DFT results

DFT (r2SCAN) run on Cs2PbGeI6 (Fm-3m) finished: hole effective mass (harmonic mean over directions) = 0.103 mₑ, modulus of rigidity (Hill average) = 9.78 GPa, VRH-averaged elastic modulus E = 24.95 GPa, elastic modulus C11 = 42.73 GPa, elastic modulus C12 = 6.41 GPa